compound & space group & functional & remark & ΔH_mix from the Fd-3m end members C and Ge [meV/atom] \\
\hline
Ge7C & P-43m & TPSS & doubtful: it includes the strain energy of another functional's geometry & 292.1 \\